DFT results

## Sr3Ga4O9 [R32], (01-12) surface
DFT (r2SCAN) results
remark: perhaps lowered by a distortion
surface energy σ: 0.73 J m⁻²

## Hf3NiGe3 [C2/m], (113) surface, no spin
DFT (r2SCAN) results
surface energy σ: 1.64 J m⁻²

## NaLa2RuO6 [P21/c], (001) surface
DFT (r2SCAN) results
remark: may be polar
surface energy σ: 1.29 J m⁻²

## ScRh3B [Pm-3m], (211) surface
r²SCAN+rVV10 results
surface energy σ: 2.75 J m⁻²

## BaPd3Si [Imma], (011) surface
r²SCAN+rVV10 results
surface energy σ: 1.17 J m⁻²

## aluminum selenide (Al2Se3) [Cc], (201) surface
DFT (r2SCAN) results
surface energy σ: 0.41 J m⁻²

## phoenicochroite (basic lead chromate), (001) surface, without spin polarization
DFT (r2SCAN) results
surface energy σ: 0.33 J m⁻²

## Zr6RuO [P-1], (1-10) surface
DFT (r2SCAN) results
surface energy σ: 1.85 J m⁻²

## Lu2CoGa3 [P-3m1], (0001) surface
DFT (r2SCAN) results
surface energy σ: 1.49 J m⁻²

## ZnGaPbSb3 [Imm2], (013) surface
r²SCAN+rVV10 results
remark: perhaps lowered by a distortion
surface energy σ: 0.62 J m⁻²

## K2FeC4O4 [Fddd], (011) surface, without spin polarization
DFT (r2SCAN) results
remark: perhaps lowered by a distortion
surface energy σ: 0.17 J m⁻²

## nickel oxide hydroxide (NiO(OH)) [Cm], (010) surface
r²SCAN+U results
surface energy σ: 1.38 J m⁻²

## Fe8Co2Si [C2/m], (111) surface
DFT (r2SCAN) results
surface energy σ: 2.52 J m⁻²

## keatite silica, (211) surface
DFT (r2SCAN) results
remark: may be polar
surface energy σ: 2.04 J m⁻²
experiment: SiO2 (amorphous): mean surface energy = 0.27 J/m² (surface enthalpy)

## Ag8Cd3AuGe4Te12Se4 [Cm], (100) surface
r²SCAN+rVV10 results
surface energy σ: 0.43 J m⁻²

## Ca3InO [Pm-3m], (100) surface
DFT (r2SCAN) results
surface energy σ: 0.79 J m⁻²

## Cd4SiSe6 [Cc], (100) surface
r²SCAN+rVV10 results
surface energy σ: 0.45 J m⁻²

## W11Al4 [P-1], (211) surface
DFT (r2SCAN) results
surface energy σ: 2.89 J m⁻²

## Sr4Cu2O7 [Cmmm], (110) surface
DFT (r2SCAN) results
remark: may be polar
surface energy σ: 1.19 J m⁻²

## Pb4Sn11MoTe16 [I4/mmm], (100) surface
r²SCAN+rVV10 results
surface energy σ: 0.35 J m⁻²

## Mn10Pb3Sn3 [P-62m], (21-31) surface
DFT (r2SCAN) results
surface energy σ: 0.63 J m⁻²

## PrMnGe [P4/nmm], (001) surface
DFT (r2SCAN) results
surface energy σ: 0.86 J m⁻²

## La2ZnO4 [Pnma], (210) surface
DFT (r2SCAN) results
surface energy σ: 0.67 J m⁻²

## Mo3Si4 [I4/mmm], (112) surface
DFT (r2SCAN) results
surface energy σ: 2.42 J m⁻²